Simulation summary

compound, space group, method, result
Rh₁₄FeMn, "P4/mmm, #123", r²SCAN, Mn 3d contribution to N(E_F) in states per eV per Mn atom 0.52; Fe 3d contribution to N(E_F) in states per eV per Fe atom 0.61; Rh 4d contribution to N(E_F) in states per eV per Rh atom 1.14
Al₂Ni₄Ti₃, "P-3m1, #164", r²SCAN, Ti 3d contribution to N(E_F) in states per eV per Ti atom 1.03; Ni 3d contribution to N(E_F) in states per eV per Ni atom 0.73; Al 3p contribution to N(E_F) in states per eV per Al atom 0.31
Rh₆NiCr₂, "Fmmm, #69", r²SCAN, Cr 3d contribution to N(E_F) in states per eV per Cr atom 0.78; Ni 3d contribution to N(E_F) in states per eV per Ni atom 0.84; Rh 4d contribution to N(E_F) in states per eV per Rh atom 0.86
Pd2Cu3Ga8, Cmmm, r²SCAN, Pd 4d contribution to N(E_F) in states per eV per Pd atom 0.17; Cu 3d contribution to N(E_F) in states per eV per Cu atom 0.11; Ga 4s contribution to N(E_F) in states per eV per Ga atom 0.090; Ga 4p contribution to N(E_F) in states per eV per Ga atom 0.29
Pd₉Nb₂Y, "I4/mmm, #139", r²SCAN, Y 4d contribution to N(E_F) in states per eV per Y atom 0.23; Nb 4d contribution to N(E_F) in states per eV per Nb atom 0.73; Pd 4d contribution to N(E_F) in states per eV per Pd atom 0.13
AuPd₄Ba₂Ge₃, "P-4m2, #115", r²SCAN, Ba 5d contribution to N(E_F) in states per eV per Ba atom 0.47; Pd 4d contribution to N(E_F) in states per eV per Pd atom 0.27; Au 5d contribution to N(E_F) in states per eV per Au atom 0.10; Ge 4s contribution to N(E_F) in states per eV per Ge atom 0.041; Ge 4p contribution to N(E_F) in states per eV per Ge atom 0.72
PtNiTa₄, "P4/mcc, #124", r²SCAN, Ta 5d contribution to N(E_F) in states per eV per Ta atom 0.76; Ni 3d contribution to N(E_F) in states per eV per Ni atom 0.40; Pt 5d contribution to N(E_F) in states per eV per Pt atom 0.20
Ru₆MnNb₅, "Immm, #71", r²SCAN, Nb 4d contribution to N(E_F) in states per eV per Nb atom 0.69; Mn 3d contribution to N(E_F) in states per eV per Mn atom 0.14; Ru 4d contribution to N(E_F) in states per eV per Ru atom 0.47
AgHfB, "P-3m1, #164", r²SCAN, Hf 5d contribution to N(E_F) in states per eV per Hf atom 0.63; Ag 4d contribution to N(E_F) in states per eV per Ag atom 0.039; B 2p contribution to N(E_F) in states per eV per B atom 0.069
Pd₂PrGe, "Pnma, #62", r²SCAN, Pr 5d contribution to N(E_F) in states per eV per Pr atom 0.55; Pd 4d contribution to N(E_F) in states per eV per Pd atom 0.19; Ge 4s contribution to N(E_F) in states per eV per Ge atom 0.019; Ge 4p contribution to N(E_F) in states per eV per Ge atom 0.43
Cr₅La₁₂C₁₅, "P-62m, #189", r²SCAN, La 5d contribution to N(E_F) in states per eV per La atom 0.22; La 4f contribution to N(E_F) in states per eV per La atom 0.034; Cr 3d contribution to N(E_F) in states per eV per Cr atom 0.17; C 2p contribution to N(E_F) in states per eV per C atom 0.10
Ir₆Sr₄O₁₉, "I23, #197", r²SCAN, Sr 4d contribution to N(E_F) in states per eV per Sr atom 0.022; Ir 5d contribution to N(E_F) in states per eV per Ir atom 0.51; O 2p contribution to N(E_F) in states per eV per O atom 0.13
RuCaB₄, "Cmmm, #65", r²SCAN, Ca 3d contribution to N(E_F) in states per eV per Ca atom 0.12; Ru 4d contribution to N(E_F) in states per eV per Ru atom 1.06; B 2p contribution to N(E_F) in states per eV per B atom 0.14
NbTe₄ (niobium tetratelluride), "P4/mcc, #124", r2SCAN+rVV10, Nb 4d contribution to N(E_F) in states per eV per Nb atom 0.51; Te 5s contribution to N(E_F) in states per eV per Te atom 0.012; Te 5p contribution to N(E_F) in states per eV per Te atom 0.21
Cr5As4, I4/m, r²SCAN, Cr 3d contribution to N(E_F) in states per eV per Cr atom 0.50; As 4s contribution to N(E_F) in states per eV per As atom 0.018; As 4p contribution to N(E_F) in states per eV per As atom 0.22
Zr4InBi2, I-42d, r²SCAN, Zr 4d contribution to N(E_F) in states per eV per Zr atom 1.19; In 5s contribution to N(E_F) in states per eV per In atom 0.014; In 5p contribution to N(E_F) in states per eV per In atom 0.26; Bi 6s contribution to N(E_F) in states per eV per Bi atom 0.008; Bi 6p contribution to N(E_F) in states per eV per Bi atom 0.10